Simulation summary

[PBEsol] Ca3Cu7Zn2 (space group C2/m), neutral Cu vacancy (7-fold site), 36-atom cell: DOS near E_F (about ±0.4 eV) = 0.461 states/eV per atom
[PBEsol] rock-salt ZrN (space group #225), silver replacing zirconium (Ag_Zr), 1 in 27: DOS near E_F (about ±0.4 eV) = 0.290 states/eV per atom
[TM] ScRhAu2 (space group P4/mmm): DOS near E_F (about ±0.4 eV) = 0.183 states/eV per atom
[PBEsol] Ga₂AuAgZrMg₂ (space group #10): DOS near E_F (about ±0.4 eV) = 0.420 states/eV per atom, Mg₂ZrAu₂Ga₂–Mg₂ZrAg₂Ga₂ mixing energy (R-3m endmembers as reference) = 1.685 meV/atom
[PBEsol] MoNb₁₀ (space group #12): DOS near E_F (about ±0.4 eV) = 1.265 states/eV per atom
[AM05] Al₃Ag₃MoTi (space group #47): DOS near E_F (about ±0.4 eV) = 0.727 states/eV per atom
[HSE06] TiTa₂HfSi₂ (space group #26): DOS near E_F (about ±0.4 eV) = 0.430 states/eV per atom, G_H = 136.4 GPa, VRH-averaged elastic modulus E = 329.5 GPa, highest Γ-point phonon frequency of the simulation cell = 422.5 cm-1, Poisson's ratio (Hill) = 0.208, speed of sound (longitudinal, polycrystalline) = 5.832 km s⁻¹
[PBEsol] Al₆Zn₂Sr (space group #123), neutral strontium on the aluminum site (Sr_Al) (site 1 of 3), 36-atom cell: DOS near E_F (about ±0.4 eV) = 0.420 states/eV per atom
[rev-vdW-DF2] Sn₂GeSi₂ (space group #12) (remark: doubtful): DOS near E_F (about ±0.4 eV) = 0.181 states/eV per atom
[mBEEF] AgMgSe₂O₆ (space group #12): DOS near E_F (about ±0.4 eV) = 0.210 states/eV per atom
[HSE06] TaTi₃C₂ (space group #166), neutral carbon monovacancy (V_C) (next to 2 Ta and 4 Ti), 24-atom cell: DOS near E_F (about ±0.4 eV) = 0.514 states/eV per atom
[HSE06] Al₃Ru₆TaTi₂ (space group #164), neutral aluminum monovacancy (V_Al) (site 2 of 2), 36-atom cell: DOS near E_F (about ±0.4 eV) = 0.531 states/eV per atom
[r²SCAN+SOC] Zr₂HfN₃ (space group #187): DOS near E_F (about ±0.4 eV) = 0.235 states/eV per atom
[r²SCAN+D3(BJ)] Sr3MgAg8 (space group Cm): DOS near E_F (about ±0.4 eV) = 0.477 states/eV per atom
[BEEF-vdW] L21 AlCo₂Hf, tantalum replacing hafnium (Ta_Hf), 1 in 8: DOS near E_F (about ±0.4 eV) = 0.470 states/eV per atom, spin polarisation near the Fermi level = 48.37 %, net spin magnetization integrated over the cell = 8.985 μ_B, maximum local spin moment = 0.662 μ_B
[r²SCAN+SOC] PdRh₃Sr₂Ge₄ (space group #115), neutral hydrogen interstitial defect (Hᵢ), 30-atom cell: DOS near E_F (about ±0.4 eV) = 0.560 states/eV per atom
[PBEsol] Au₃Ca₄Sb (space group #139): DOS near E_F (about ±0.4 eV) = 0.455 states/eV per atom
[HSE12s] SnPdLa (space group #157), neutral palladium on the tin site (Pd_Sn), 27-atom cell: DOS near E_F (about ±0.4 eV) = 0.405 states/eV per atom
[r2SCAN] Pd₃Te₂ (space group #155), neutral palladium monovacancy (V_Pd), 35-atom cell: DOS near E_F (about ±0.4 eV) = 0.399 states/eV per atom
[HSE03] W₃TaS₇Te (space group #156): DOS near E_F (about ±0.4 eV) = 0.187 states/eV per atom
[r²SCAN+D3(BJ)] Sn2S3Te (space group P1), neutral O interstitial, 24-atom cell: DOS near E_F (about ±0.4 eV) = 0.151 states/eV per atom
[LDA] NiMo₂Ti₃ (space group #123), zirconium replacing titanium (Zr_Ti) (14-fold site), 16.7% Zr: DOS near E_F (about ±0.4 eV) = 1.118 states/eV per atom
[LDA] Ti6C5F (space group C2/m): DOS near E_F (about ±0.4 eV) = 0.326 states/eV per atom
[r2SCAN] ZrRhAl2 (space group P4/mmm), In substituting for Al, 1 in 16: DOS near E_F (about ±0.4 eV) = 0.543 states/eV per atom
[PBEsol] Mg2HfGa5 (space group P-1), neutral Hf vacancy, 32-atom cell: DOS near E_F (about ±0.4 eV) = 0.374 states/eV per atom
[LDA] MoTiS₂Se₂ (space group #156), neutral molybdenum monovacancy (V_Mo), 24-atom cell (remark: doubtful: the cell, or its vacuum, may be too small for this result): DOS near E_F (about ±0.4 eV) = 0.477 states/eV per atom
[r2SCAN] C11b PdTi₂, bismuth replacing titanium (Bi_Ti), 25% Bi: DOS near E_F (about ±0.4 eV) = 0.878 states/eV per atom
[HSE06] Al₄Cu₃PdLa₂ (space group #115): DOS near E_F (about ±0.4 eV) = 0.549 states/eV per atom
[LDA] MoTiW₂S₈ (space group #25): DOS near E_F (about ±0.4 eV) = 0.294 states/eV per atom
[PBEsol] alpha-MoB2 (space group P6/mmm), Se substituting for B, 6.25% Se: DOS near E_F (about ±0.4 eV) = 0.305 states/eV per atom
[PBEsol] InNi₃Mg₂ (space group #194), neutral indium monovacancy (V_In), 36-atom cell: DOS near E_F (about ±0.4 eV) = 0.789 states/eV per atom
[LDA] TaSn3SSe7 (space group P3m1), Br substituting for S, 1 in 4: DOS near E_F (about ±0.4 eV) = 0.276 states/eV per atom